DFT results

Cu3Ag (#12) by r2SCAN => principal component of the electric field gradient at the silver site 1.22 ×10²¹ V/m², (Vxx − Vyy)/Vzz at the Ag site 0.60
Mn3Cr2Ti(PO4)6 (#1) by r²SCAN+U => depth of the other spin channel's band edge below the valence band maximum 1.58 eV, opposite-spin conduction band edge above the CBM 0.71 eV
ScMg2Au6 (#15) by r2SCAN => N(EF) including spin-orbit coupling 0.37 per eV per atom
MgGeF4 (#5) by r²SCAN+rVV10 => V/N 13.7 Å^3/atom
NiPd6Ag2 (Fmmm) by r2SCAN => nearest-neighbour bond length d(Pd–Ag) 2.73 angstrom, nearest-neighbour bond length d(Ni–Pd) 2.74 angstrom
La2CeCuS5 (#36) by r2SCAN => DOS(EF) 0.30 per eV per atom
La3RhPdPtSn3 (#174) by r2SCAN => bare intraband plasma frequency ħω_p 2.68 eV, lowest principal unscreened plasma frequency 2.26 eV, lowest volume plasmon energy Ep 13.48 eV, solar absorptance at zero transmittance 49 %, daylight transmittance of a 10 nm film 25 %, hyperbolic window width 0.00 eV
CsMoP2O7 (#14) by r²SCAN+U => O 2p PDOS per atom integrated over occupied states 5.0, occupied O 2p band centre relative to the VBM -4.24 eV
GaCr5S8 (#8) by r2SCAN => me* along b 1.3 m₀, electron effective mass in a direction tilted 6 degrees from the a axis 8.5 m₀, electron effective mass at 6° from c* 23 m₀
NbWPt14 (#123) by r2SCAN => average interband ε₂ between 800 and 2500 nm 73
Rb3AgPb2F9 (#164) by r2SCAN => Pb 6p PDOS per atom integrated over occupied states 0.7, lead 6p band centre (filled states only, Fermi level at zero) -4.84 eV, F 2p PDOS per atom integrated over occupied states 5.7, fluorine 2p band centre (filled states only, Fermi level at zero) -3.95 eV
Y2MgPt3Ga4 (#115) by r2SCAN => hyperbolic window width 0.00 eV, average interband ε₂ between 800 and 2500 nm 39
Ti5Rh4Cu (#123) by r2SCAN => imaginary dielectric function ε2 (interband only) at 3 eV 17, imaginary dielectric function ε2 (interband only) at 5 eV 12
Sc2Zn5Al (Amm2) by r2SCAN => imaginary dielectric function ε2 (interband only) at 3 eV 12, imaginary dielectric function ε2 (interband only) at 5 eV 10
CeMo2SbO9 (C2/c) by r²SCAN+U => magnetic moment 0.08 Bohr magnetons per atom
KLiVCl6 (#5) by r²SCAN+U+rVV10 shifted to the HSE06 gap => index of refraction at 589 nm for light polarized 36° from the c-axis 1.92, principal refractive index at 589 nm (37° from a) 1.98, refractive index along the b axis at 589 nm 1.99
Mg16Al12Ge (#160) by r2SCAN => dNN(Al–Al) 2.67 angstrom, nearest-neighbour bond length d(Mg–Ge) 2.77 angstrom, nearest-neighbour bond length d(Mg–Al) 2.86 angstrom, dNN(Mg–Mg) 2.99 angstrom
Hf2AlC (#166) by r2SCAN => shear modulus G 101 GPa, Young's modulus E 244 GPa, Poisson ratio (ν) 0.21, volumetric mass density 9.95 g/cm^3, bulk modulus −V(∂P/∂V) 140 GPa, AU 0.65; vs observed: Hf2AlC (P63/mmc): density 9.94 g/cm³ (theoretical density from lattice parameters)
SrRuIn4 (Pmma) by r2SCAN (remark: metallic, and in good metals electrons carry most of the heat) => ratio of bulk modulus to shear modulus 2.12, vl 3.66 km/s, speed of sound (transverse waves) 1.97 km/s, mean sound velocity vm 2.20 km/s, Debye temp. 226 K, minimum lattice thermal conductivity 0.50 W/mK
PdAgAuSn2 (#129) by r2SCAN => perceptual lightness L* 90, a* value -1, CIE b* 4, C* 4
FrPH2 (Pmmn) by HSE06 => computed band gap 2.58 eV
Rb2BeTiSe4 (#70) by r²SCAN+rVV10 => effective hole mass parallel to a 0.58 m₀, effective mass of holes in the b direction 1.0 m₀, hole effective mass along [001] 11 m₀
Ni2Mn3O8 (#12) by r²SCAN+U => avg. Bader vol. (Ni) 9.4 Å³, avg. Bader vol. (Mn) 6.6 Å³, avg. Bader vol. (O) 11.4 Å³
BaCa2Ga (#123) by r2SCAN => magnetic moment 0.00 Bohr magnetons per atom